(11-20)-oriented lanthanum yttriate surface (space group P-3m1, trigonal), 3.8 Å film; MACE-MPA-0 (machine-learned potential); γ_surf 0.94 J/m^2
(1 0 0)-oriented Ga2Al3Sb5 surface (space group C2, monoclinic), 9.7 Å film; PET-OMAD-S (machine-learned potential); γ_surf 0.79 J/m^2
(1 1 0)-oriented fluorite-type AuGa2 surface, 4.4 Å film; PET-OMat-S (machine-learned potential); γ_surf 0.65 J/m^2
(11-20)-oriented MgZnSe2 surface (space group P3m1, trigonal), 10.2 Å film; DFT (PBEsol); γ_surf 0.39 J/m^2
TiMoSi2 (space group Pmn21), (100) surface, 3.9 Å film; DFT (PBEsol); γ_surf 2.21 J/m^2
wurtzite CdSe (space group P63mc), (11-20) surface, 10.8 Å film; DFT (PBEsol); γ_surf 0.31 J/m^2
(0001)-oriented CrSi2-type tantalum digermanide surface, 13.6 Å film; DFT (r2SCAN) (remark: doubtful: it includes the strain energy of another functional's geometry); γ_surf 1.87 J/m^2
RhSi (space group P21/c), (001) surface, 5.1 Å film; DFT (PBE); γ_surf 1.39 J/m^2
B2 CoFe (space group Pm-3m), (110) surface, 10.0 Å film; DFT (PBE); γ_surf 2.32 J/m^2
(1 0 0)-oriented Pd2InAs surface (space group Pmn21, orthorhombic), 3.5 Å film; DFT-LDA; γ_surf 1.09 J/m^2
SrZn2As2 (space group P-3m1), (11-20) surface, 4.3 Å film; CHGNet 0.3.0 (machine-learned potential); γ_surf 0.31 J/m^2
Mg5ZnO6 (space group Cmmm), (010) surface, 19.0 Å film; PBEsol+D3(BJ) (remark: doubtful: it includes the strain energy of another functional's geometry); γ_surf 1.50 J/m^2
(11-20)-oriented MgCd2SeTe2 surface (space group P3m1, trigonal), 4.5 Å film; DFT-LDA (remark: doubtful: it includes the strain energy of another functional's geometry); γ_surf 0.33 J/m^2
(1 1 0)-oriented B2 cobalt monoaluminide surface, 10.1 Å film; DFT (PBE); γ_surf 2.14 J/m^2
wurtzite CuCl (space group P63mc), (10-10) surface, 13.2 Å film; DFT (PBEsol) (remark: doubtful: it includes the strain energy of another functional's geometry); γ_surf -0.04 J/m^2
(0001)-oriented InCu3O2 surface (space group R-3m, rhombohedral), 6.5 Å film; DFT (PBEsol); γ_surf 0.11 J/m^2
(1 0 0)-oriented zinc monoxide surface (space group P42/mnm, tetragonal), 8.3 Å film; DFT (PBE) (remark: doubtful: it includes the strain energy of another functional's geometry); γ_surf 0.63 J/m^2
MgCdTe2 (space group P3m1), (11-20) surface, 6.9 Å film; CHGNet 0.3.0 (machine-learned potential); γ_surf 0.14 J/m^2
(1 1 0)-oriented rock-salt lithium chloride surface (space group Fm-3m, cubic), 3.6 Å film; DFT (PBEsol); γ_surf 0.28 J/m^2
(1 0 0)-oriented AgCuAl surface (space group Imm2, orthorhombic), 7.6 Å film; DFT (PBEsol); γ_surf 1.50 J/m^2
(0 0 1)-oriented MoCo2B4 surface (space group Immm, orthorhombic), 18.5 Å film; PW91 (remark: doubtful: it includes the strain energy of another functional's geometry); γ_surf 2.43 J/m^2
(0 1 0)-oriented Cd3Zn2S5 surface (space group Cm, monoclinic), 5.9 Å film; DFT (PBEsol); γ_surf 0.48 J/m^2
(0 0 1)-oriented epsilon-Cu3Sn surface (space group Pmmn, orthorhombic), 9.6 Å film; DFT (PBE) (remark: doubtful: it includes the strain energy of another functional's geometry); γ_surf 0.72 J/m^2
(1 1 0)-oriented anatase-type zirconium oxide surface, 7.0 Å film; DFT (PBE) (remark: doubtful: it includes the strain energy of another functional's geometry); γ_surf 1.57 J/m^2 [observed: ZrO2 (monoclinic, P21/c): mean surface energy 1.9 J/m² (surface enthalpy, derived from experimental data)]